DFT results

| crystal | system | functional | remark | result |
|---|---|---|---|---|
| melt-quenched amorphous In$_2$O$_3$-Al$_2$O$_3$-SnO$_2$-ZnO (29.9 mol% In$_2$O$_3$, 19.4 mol% Al$_2$O$_3$ and 19.4 mol% ZnO, balance SnO$_2$) | - | r²SCAN with HSE06's shift | a learned potential made the glass | n (λ = 633 nm) 1.982 |
| amorphous Hf86Ti14 oxide | - | r²SCAN+rVV10 | a learned potential made the glass | harmonic specific heat at 500 K 0.347 J/(g K); harmonic specific heat at 600 K 0.359 J/(g K) |
| melt-quenched amorphous Al$_2$O$_3$-MgO-TiO$_2$ (30.8 mol% MgO and 15.4 mol% TiO$_2$, balance Al$_2$O$_3$) | - | r²SCAN+rVV10 | a learned potential made the glass | volumetric mass density 3.121 g/cc; modulus of elasticity 135.073 GPa; mean coordination of the cations 4.592; average bond distance 1.858 Å; energy of formation -3.186 eV/atom |
| amorphous Ta52Ge26Ti22 oxide | - | r²SCAN+rVV10 | a learned potential made the glass | harmonic specific heat at 500 K 0.444 J/(g K); harmonic specific heat at 600 K 0.461 J/(g K) |
| melt-quenched amorphous Te$_{57}$Sb$_{37}$Ge$_6$ | - | r²SCAN+rVV10 | a learned potential made the glass | harmonic specific heat at 500 K 0.202 J/(g K); harmonic specific heat at 600 K 0.203 J/(g K) |
| a-W$_{67}$Si$_{33}$ | - | r2SCAN | a learned potential made the glass; not converged | thermoelectric power at 300 K -1.9 uV/K |
| melt-quenched amorphous S$_{70}$Sb$_{22}$Ge$_8$ | - | r²SCAN+rVV10 | a learned potential made the glass | electronic dielectric constant 6.76; static dielectric constant 15.1 |
| melt-quenched amorphous Ge$_{38}$S$_{32}$Te$_{30}$ | - | r²SCAN with HSE06's shift | a learned potential made the glass; this method failed a lab check: Tauc gap, between like materials | calculated Tauc gap 0.906 eV |
| melt-quenched amorphous In$_2$O$_3$-SiO$_2$ (38.7 mol% SiO$_2$, balance In$_2$O$_3$) | - | r²SCAN+rVV10 | a learned potential made the glass | harmonic specific heat at 500 K 0.478 J/(g K); harmonic specific heat at 600 K 0.495 J/(g K) |
| melt-quenched amorphous Hf$_{0.1818}$Si$_{0.1818}$N$_{0.1818}$O$_{0.4545}$ | electrons trapped by the film itself | HSE06 | this method failed its lab check in oxides; a learned potential made the glass | standard deviation of the (0/-1) charge transition level above the VBM across sites 0.25 eV; standard deviation of the (-1/-2) charge transition level above the VBM across sites 0.33 eV; standard deviation of the (0/-2) charge transition level above the VBM across sites 0.23 eV |
| melt-quenched amorphous Si$_{0.95}$Ti$_{0.05}$O$_{1.38}$N$_{0.41}$ | - | a learned potential | - | volumetric mass density 2.498 g/cc; number density 73.792 atoms/nm³; average cation CN 4.029 |
| melt-quenched amorphous Te$_{36}$Sb$_{27}$As$_{22}$Sn$_{15}$ | - | r²SCAN+rVV10 | a learned potential made the glass; this method failed its lab check; its conductivities tend to be low | k$_{AF}$ (T = 100 K) 0.157 W m-1 K-1; k$_{AF}$ (T = 150 K) 0.163 W m-1 K-1; k$_{AF}$ (T = 200 K) 0.165 W m-1 K-1; k$_{AF}$ (T = 250 K) 0.167 W m-1 K-1; k$_{AF}$ (T = 400 K) 0.168 W m-1 K-1; k$_{AF}$ (T = 500 K) 0.168 W m-1 K-1 |